DFT results

cesium rubidium sodium arsenide Cs3RbNa2As2 (space group P3m1), (11-20) surface plane, 5.4 Å slab / WC / electron affinity 0.80 eV
HfGeN2O (010) (space group Cc), 6.2 Å slab / SG4 (remark: doubtful: the cells may differ in a second way, such as a distortion that only some of them made, so their differences needn't come from the stated change) / electron affinity 3.47 eV
ZrPt2Se4Te2 (space group Cm), nanosheet, 1 ML / HSE06+D3(BJ) (remark: doubtful) / electron affinity 4.57 eV
TlGeSbBr6 (11-20) (space group P312), 7.1 Å slab / HISS / electron affinity 3.36 eV
Ga3Al2P2Sb3 (11-20) (space group R3m), 8.3 Å slab / DFT (LDA) / electron affinity 4.23 eV
manganese hafnium tungsten oxide Mn2HfWO8 (space group Cmmm), (010) surface plane, 3.5 Å slab / PBEsol+SOC (remark: not the ground state) / electron affinity 5.93 eV
ZnO (space group Pnma), (001) surface, 7.8 Å film / r2SCAN+D3(BJ) / electron affinity 3.66 eV [measured: ZnO (P63mc): electron affinity 4.5 eV]
RaFAt (space group P4/nmm), (100) surface, 9.6 Å film / HISS / electron affinity 1.79 eV
low-cristobalite beryllium fluoride (001), 5.0 Å slab / TPSS / electron affinity 1.92 eV
SrBiO2Cl (010) (space group P21/m), 4.2 Å slab / r2SCAN+D4 / electron affinity 2.44 eV
SrScCuTe3 (space group Cmcm), (110) surface, 8.0 Å film / DFT (r2SCAN) / electron affinity 3.40 eV
BiSbSeTe2, P atom occupying a Sb lattice site in a sheet, 1 of 7 replaced / DFT (r2SCAN) (remark: doubtful) / electron affinity 4.41 eV
hafnium zirconium titanium selenide Hf2Zr2TiSe10 (space group Cm), nanosheet, 1 ML / HSE06+D3 / electron affinity 5.01 eV
Sr-Ag-Bi compound SrAgBi (space group F-43m), (110) surface plane, 10.0 Å slab / TM / electron affinity 3.43 eV
Na2MgSnSe4 (space group I-4), (100) surface, 10.3 Å film / DFT (LDA) / electron affinity 4.32 eV
scandium indium telluride Sc3In2Te6 (space group C2/m), (110) surface plane, 11.9 Å slab / DFT (r2SCAN) / electron affinity 4.66 eV
K2NiF4-type strontium orthotitanate (100), 3.9 Å slab / HISS / electron affinity 0.94 eV
uranium trioxide (100) (space group P212121), 10.4 Å slab / HISS / electron affinity 3.96 eV
Ca3Ag2F8 (space group P2/m), (001) surface, 9.6 Å film / DFT (LDA) / electron affinity 4.18 eV
cesium silver vanadium sulfide Cs2AgVS4 (space group Fddd), (010) surface plane, 17.4 Å slab / HISS / electron affinity 3.06 eV
RhAsTe, thin (001)-oriented layer, around 12 angstroms thick, outermost arsenic swapped out for antimony / WC / electron affinity 4.65 eV
GaNbO4 (space group I41md), (110) surface, 9.3 Å film / hybrid DFT (HSE06) / electron affinity 4.83 eV
magnesium bismuthide, thin (0001)-oriented layer, around 14 angstroms thick, outermost bismuth swapped out for arsenic / DFT (PBEsol) / electron affinity 5.01 eV
rubidium magnesium chromium fluoride RbMgCrF6 (space group P312), (11-20) surface plane, 10.5 Å slab / DFT (r2SCAN) / electron affinity 4.30 eV